DFT results

According to MACE-MPA-0 (machine-learned potential), a neutral Sc-on-Y antisite in YScInN3 in Imm2 (30-atom cell, from the pure elements) has a formation energy of -0.41 eV.
At the TASK level, a Ni-on-W substitution in strontium tungstate in C2/c, monoclinic (1 in 4) shows a total spin moment per cell of 4.011 μ_B and a largest atomic spin magnetic moment of 1.584 μ_B.
According to r²SCAN, the (10-10) surface plane of NiTaSi in P-62m, hexagonal (10.6 Å film) has a surface energy γ of 2.90 J/m².
At the HSE06 level, a neutral S vacancy (4-fold site) in CuSbS2 in P-1 (32-atom cell, from the pure elements) (remark: doubtful: it includes the strain energy of another functional's geometry) shows a formation energy of 1.29 eV.